Calculated properties

According to r²SCAN, Cd substituting for Nb in rhombohedral KNbO3 (R3m) (1 in 7) has a lattice constant a of 5.768 Å, a lattice parameter c of 7.072 Å, an average distance from the impurity site to the 6 nearest atoms of 2.234 Å and a change in cell volume per atom of 4.418 %.

At the optB86b-vdW level, palladium replacing silicon (site 2 of 2) in SiO₂ (P2₁) (1 in every 16 substituted) shows a net spin magnetisation per cell of 2 Bohr magnetons and a largest local magnetic moment (spin contribution) of 0.791 Bohr magnetons.

At the r²SCAN+SOC level, the (112̄0) face of TaMo₆ (R3̄) (film thickness 11.8 Å) (remark: doubtful: it includes the strain energy of another functional's geometry) shows a γ_surf of 3.28 J m⁻².

At the GGA-PBEsol level, Ta2Nb4Si5 (C2/c) shows an average DOS within approximately ±0.4 eV of the Fermi level of 0.506 states/eV per atom.

At the r²SCAN level, yttrium replacing lanthanum in LaScGeO₅ (C2/c) (1 in every 4 substituted) shows a substitution energy of 0.22 eV.

According to GGA-PBEsol, the (110) surface of Ru4RhPt3 (P4mm) (9.5 Å film) has an average DOS within approximately ±0.2 eV of the Fermi level of 1.286 states/eV per atom.

At the r²SCAN level, Cu substituting for Zn (site 1 of 4) in Mg3HgZn4Te8 (P3m1) (1 in 12) (remark: doubtful: the moment doesn't fit the electron count, so bands are partly filled on this k-mesh) shows a calculated widest band gap in the vicinity of the Fermi level of 0.931 eV and a calculated electronic gap between occupied and empty levels of 0.000 eV.

According to HSE, neutral antisite arsenic on the indium sublattice (site 3 of 5) in In₅AlAs₆ (Pm) (24-site supercell) has a calculated electronic gap between occupied and empty levels of 0.000 eV.

According to r²SCAN+rVV10, MgCo₂P₂ (I4/mmm) has an average DOS within approximately ±0.4 eV of the Fermi level of 0.518 states/eV per atom.

At the HSE level, the (010) face of BiGaO₃ (Pmc2₁) (film thickness 5.9 Å) shows an average nearest-neighbour interatomic distance of 1.958 Å, a slab thickness between the outermost nuclei of 4.465 Å and a separation of the closest pair of atoms of 1.830 Å.

According to BEEF-vdW, SrAl4O7 (C2/c) (remark: doubtful: it includes the strain energy of another functional's geometry) has a formation energy from the elements of -3.15 eV atom⁻¹.

According to AM05, tin replacing antimony in Y₃Sb₂S (P3̄m1) (1 in every 8 substituted) has an average DOS within approximately ±0.4 eV of the Fermi level of 0.302 states/eV per atom.